DFT results

crystal; space group; system; method; result
Pb4Sn3S7; R3m; -; AM05; computed HOMO-LUMO energy gap ΔEHL 0.000 eV
BaV3O8; P2_1/m; -; HISS; "computed HOMO-LUMO energy gap ΔEHL 3.921 eV; maximum spin magnetic moment on a single atom 0.785 μ_B"
ZrSn4S7Se3; P3m1; As substituting for Se (site 1 of 3), 1 in 9; DFT (LDA); computed HOMO-LUMO energy gap ΔEHL 0.000 eV
WMoS2Te2; R3m; -; DFT (LDA); computed HOMO-LUMO energy gap ΔEHL 0.143 eV
Ge11Si; P31m; point defect V_{Ge} (q = 0) (site 2 of 5), supercell of 72 atoms; MS0; computed HOMO-LUMO energy gap ΔEHL 0.000 eV
Y2GeO5; C2/c; point defect Co_{Ge}, 1 in every 4 substituted; GW (G0W0 from r2SCAN); computed HOMO-LUMO energy gap ΔEHL 3.654 eV
ScAgH4Cr2O10; P-1; point defect H_{i} (q = 0), supercell of 36 atoms; N12-SX; "computed HOMO-LUMO energy gap ΔEHL 2.087 eV; total spin magnetic moment of the cell 1 μ_B"
W3MoS6Se2; P-6m2; -; r2SCAN+rVV10; "computed HOMO-LUMO energy gap ΔEHL 0.171 eV; computed maximum gap around the Fermi energy 0.208 eV"